| Crystal | Space group | System | measured | Functional | Remark | Static dielectric constant |
|---|---|---|---|---|---|---|
| orthorhombic Ga<sub>2</sub>BP<sub>3</sub> | #36 | uniaxial strain ε = +1.5% along [010] | - | DFT-PBEsol | doubtful | 12.4 |
| rhombohedral PbCaLi<sub>2</sub>Br<sub>6</sub> | #146 | - | - | DFT-r2SCAN | - | 11.7 |
| double perovskite La<sub>2</sub>MgGeO<sub>6</sub> | - | under uniaxial strain of +3% in the [11-20] direction, other dimensions fixed | - | DFT-PBEsol | - | 29.7 |
| trirutile zinc tantalate | - | uniaxial strain ε = -1.5% along [001] | unstrained ZnTa2O6 (Pbcn): static permittivity = 38 (ceramic, microwave frequency) | DFT-r2SCAN | - | 37.3 |
| tetragonal Fr<sub>5</sub>HF<sub>4</sub> | #87 | - | - | DFT-r2SCAN | - | 9.9 |
| Al4GeO8 | C2/m | - | - | DFT-PBEsol | - | 8.8 |
| triclinic Ga<sub>2</sub>ZnSSe<sub>3</sub> | #1 | - | - | DFT-PBEsol | - | 10.6 |
| B2AsP | P-4m2 | 3 + 3 superlattice | - | DFT-r2SCAN | doubtful | 9.1 |
| trigonal Zr<sub>2</sub>HfBa<sub>3</sub>O<sub>9</sub> | #164 | - | - | r2SCAN+D3(BJ)-ATM | - | 45.5 |
| rhombohedral SnIn<sub>2</sub>ZnO<sub>6</sub> | #146 | under uniaxial strain of +2.4% in the [0001] direction, other dimensions fixed | - | DFT-r2SCAN | - | 14.7 |
| InGaZnO4 | R3m | -1.5% uniaxial strain along [11-20] | - | DFT-PBEsol | doubtful | 11.5 |
| MgSeO | P213 | - | - | DFT-PBEsol | - | 13.4 |
| monoclinic BaHBrCl | #6 | - | - | N12 | - | 8.9 |
| LaScO3 | P-6m2 | - | LaScO3 (Pnma): static permittivity = 30 (298 K) | SOGGA | - | 16.4 |
| triclinic Bi<sub>4</sub>O<sub>7</sub> | #2 | +2% biaxial strain parallel to (001), zero out-of-plane strain | - | DFT-PBEsol | doubtful | 43.5 |
| Al3GaS3Se3 | R3 | - | - | DFT-r2SCAN | - | 18.6 |
| rhombohedral Zn<sub>3</sub>Mg<sub>2</sub>Se<sub>5</sub> | #160 | - | - | DFT-PBEsol | - | 9.1 |
| orthorhombic Ga<sub>3</sub>AlSr<sub>4</sub>O<sub>10</sub> | #42 | - | - | DFT-PBEsol | - | 18.2 |
| monoclinic In<sub>2</sub>BaTe<sub>2</sub>Se<sub>2</sub> | #5 | - | - | DFT-PBEsol | - | 13.4 |
| hexagonal ScCsS<sub>2</sub> | #194 | pressurized to 6 GPa | - | r2SCAN+D3(BJ)-ATM | - | 11.8 |
| monoclinic HfCaSi<sub>2</sub>O<sub>7</sub> | #5 | - | - | DFT-PBEsol | - | 11.6 |
| hexagonal SrHOI | #186 | -3% biaxial strain parallel to (0001), zero out-of-plane strain | - | DFT-PBEsol | - | 7.3 |
| monoclinic TlAsF<sub>4</sub> | #5 | - | - | DFT-PBEsol | - | 13.5 |
| tetragonal BaSiN<sub>2</sub> | #122 | ε<sub>biax</sub> = +0.8% in the (110) plane | - | DFT-PBEsol | - | 25.9 |